With transition-state theory on RPBE with PBEsol's prefactor, we obtain for a lone Zr adatom at a square-microfaceted A step on Pd(111) (remark: the same calculation in r2SCAN+rVV10 missed its lab check on barriers; the adatom is metastable, as it's lower once it enters or rearranges the surface; the slab's magnetism may be an artefact) a hopping rate per path for step descent at 25 °C of 7.4e-10 s⁻¹, a hopping rate per path for step descent at 100 °C of 1.6e-05 s⁻¹, a hopping rate per path for step descent at 250 °C of 1.3 s⁻¹ and a hopping rate per path for step descent at 400 °C of 700 s⁻¹. Calculations on an isolated Pt adatom at the B-type step (triangular microfacet) on Ir(111) with transition-state theory on RPBE with r²SCAN+rVV10's prefactor (remark: the same calculation in r2SCAN+rVV10 missed its lab check on barriers) yield a hopping rate per path for step descent at 25 °C of 390000 s⁻¹, a hopping rate per path for step descent at 100 °C of 8.3e+06 s⁻¹, a hopping rate per path for step descent at 250 °C of 2.7e+08 s⁻¹ and a hopping rate per path for step descent at 400 °C of 1.8e+09 s⁻¹. Calculations on one adsorbed Al atom at a B-type step (triangular microfacet) of Al(111) with an alternating Al–Mn step edge with transition-state theory on r²SCAN+rVV10 with PBEsol's prefactor (remark: this method missed its lab check on barriers; the added element's arrangement is assumed) yield a hopping rate per path for step descent at 25 °C of 5.9e+06 s⁻¹, a hopping rate per path for step descent at 100 °C of 6.5e+07 s⁻¹, a hopping rate per path for step descent at 250 °C of 1e+09 s⁻¹ and a hopping rate per path for step descent at 400 °C of 4.6e+09 s⁻¹. With transition-state theory on r²SCAN+rVV10 with PBEsol's prefactor, we obtain for a lone Au adatom at a square-microfaceted A step on Rh(111) (remark: this method missed its lab check on barriers; the slab's magnetism may be an artefact) a hopping rate per path for step descent at 25 °C of 1e+07 s⁻¹, a hopping rate per path for step descent at 100 °C of 1.1e+08 s⁻¹, a hopping rate per path for step descent at 250 °C of 1.5e+09 s⁻¹ and a hopping rate per path for step descent at 400 °C of 6.7e+09 s⁻¹.